Simulation summary

| compound | symmetry | case | functional | remark | result | lab value |
|---|---|---|---|---|---|---|
| vanadium(IV) oxide(R) | - | - | GGA-PBE | - | DOS within ~0.2 eV of EF 0.514 states/eV per atom; near-EF spin polarization 96.47 %; largest local spin magnetic moment μ_spin 1.051 μB | - |
| VCo2Ni | R-3m | - | GGA-PBE | - | E_form -0.20 eV per atom | - |
| ordered Mg0.5Zn0.5O | Pmc2_1, #26 | uniaxial strain ε = +2% along [100] | HSE06 | - | theoretical electronic band gap 3.82 eV | Mg0.5Zn0.5O (alloy): band gap 4.5 eV (film) |
| Cu4NH | P-43m, #215 | - | SevenNet-l3i5 (machine-learned potential) | without LO-TO splitting | highest phonon wavenumber at q = 0 (without LO–TO splitting) 1166 1/cm | - |
| platinum dialuminide | I4/mcm, #140 | - | PET-OMat-S (machine-learned potential) | - | elastic tensor component C44 21.86 GPa; isotropic Poisson ratio (VRH) 0.394; longitudinal acoustic velocity (polycrystalline average) 4.629 km s⁻¹; isotropic aggregate VS 1.935 km s⁻¹; elastic-constant Debye temperature TD 256.5 K | - |
| ZrSi5N8 | I-4 | - | GFN1-xTB (tight binding) | - | V/N 11.0 Å³/atom | - |
| Ge4SSe3 | Pm | +2.4% uniaxial strain along [100] | rVV10 | - | length of lattice vector a 4.616 Å; cell length b 3.852 Å; unit-cell parameter c 11.07 Å; crystal density 4.719 g/cc; avg. NN distance rNN 2.564 Å; minimum first-shell distance around Se 2.610 Å | - |
| bismuth(III) oxychloride | - | freestanding sheet | GGA-PBEsol | - | electron affinity (EA) 4.62 eV | - |
| LaPt2Si2 | P4/nmm | - | r²SCAN | - | V/N 18.3 Å³/atom | - |
| ordered Ge0.9Si0.1 | I-4m2, #119 | +1.5% [100]/[001] shear strain | GFN1-xTB (tight binding) | - | strain energy per atom 0.687 meV/atom; σ_shear 0.609 GPa | - |
| TaNb2N3 | Amm2, #38 | uniaxial strain ε = +1.5% along [010] | MACE-MPA-0 (machine-learned potential) | - | strain energy per atom 3.880 meV/atom; tension-positive uniaxial stress 7.570 GPa | - |
| SbTaS2Se2 | P-6m2 | +1% uniaxial strain along [11-20], other dimensions held | vdW-DF-C09 | - | DOS within ~0.2 eV of EF 0.621 states/eV per atom | - |
| Bi4PO4I | C2/m, #12 | - | GGA-PBE | - | V/N 20.6 Å³/atom | - |
| NbZrSi2O8 | I-4, #82 | - | MACE-MPA-0 (machine-learned potential) | without LO-TO splitting | highest phonon wavenumber at q = 0 (without LO–TO splitting) 798 1/cm | - |
| LaLuAl2O6 | P4/mmm | - | HSE06@PBE | - | theoretical electronic band gap 4.94 eV | - |
| dipotassium hexachlorotungstate | Fm-3m, #225 | - | LDA | - | V/N 23.1 Å³/atom | - |